Simulation summary

compound & space group & theory & remark & energy relative to the Pnma structure [meV/atom] \\
\hline
carbon dioxide & P4$_{2}$/mnm & r2SCAN-L & doubtful: it includes the strain energy of another functional's geometry & -3.95 \\
HgO & F-43m & rev-vdW-DF2 & doubtful & 133.5 \\
stannous bromide & P-3m1 & rev-vdW-DF2 & - & 26.34 \\
zincblende vanadium monosulfide & - & r²SCAN & doubtful & 102.0 \\